First-principles data

formula	symmetry	method	result
AgCuInGaTe4	I-4, #82	r2SCAN+rVV10	B/G 2.59; vl 3.58 km/s; vt 1.81 km/s; Debye velocity 2.03 km/s; Debye temperature TD 194 K; glass limit of κ_lat 0.41 W/m-K
CaLaFeSbO6	P1	r2SCAN+U	elastic constant C11 236 GPa; elastic constant C12 123 GPa; elastic constant C13 108 GPa; elastic constant C22 218 GPa; elastic constant C23 109 GPa; elastic constant C33 199 GPa
Ba2Fe2As4O11	I4/mcm, #140	r2SCAN+U	elastic shear modulus 34.7 GPa; Young modulus 88.4 GPa; lateral contraction ratio ν 0.27; ρ 4.67 g/cc; bulk modulus 58.4 GPa; universal anisotropy factor AU 1.3
CsKPbBr4	I4mm	r2SCAN+rVV10	nearest-neighbour bond length d(Pb–Br) 2.92 Å; nearest-neighbour bond length d(K–Br) 3.22 Å; nearest-neighbour bond length d(Cs–Br) 3.42 Å
ZrTi2ZnN	P4/mmm, #123	r²SCAN	absorption cross section per unit volume of a small sphere in water from 400 to 700 nm 13 μm²/μm³; absorption cross section per unit volume of a small sphere in water from 700 to 1350 nm 4.7 μm²/μm³
Ac2CuAlO6	P4/mmm, #123	HSE06	calculated E_gap 1.9 eV
MgCu6Al6	Immm	r²SCAN	reflectance at a wavelength of 450 nm 69 %; reflectance at a wavelength of 550 nm 64 %; reflectance at a wavelength of 633 nm 63 %; reflectance at a wavelength of 650 nm 64 %
Sc3TiAl4	P4/mmm, #123	r²SCAN	lightness (L*) 81; a* coordinate in CIELAB color space -1; b* value 4; C* (CIELAB color) 4
Ba2CuSn2F14	C2/c, #15	r²SCAN	mean atomic volume 15 Å^3/atom
CaTa2O6	P4_2/mnm, #136	r²SCAN	Ta quadrupolar coupling constant CQ (absolute value) 407 MHz; highest nuclear quadrupole resonance frequency of tantalum 79.0 MHz
V8Ga2Al	C2/m, #12	r²SCAN	E_form -0.2 eV atom⁻¹
Na2PbNiF6	C2/m, #12	r2SCAN+U shifted to the HSE06 gap	direct optical absorption onset E_onset at 1 μm⁻¹ 5.65 eV; calculated absorption onset relative to the band gap 0.13 eV; direct optical absorption onset E_onset at 10 μm⁻¹ 5.84 eV; direct contribution to the absorption coefficient at 589 nm 0.00 per μm; ideal solar cell efficiency for a 0.5 μm thick absorber with direct absorption only 0.0 %